First-principles data

- Ga2BAl3N6 (#157): DFT (PBE) hole mass (harmonic mean over directions) 0.580 m_e, energy of mixing from GaAlN2 and BAlN2 in the P3m1 structure -40.71 meV/atom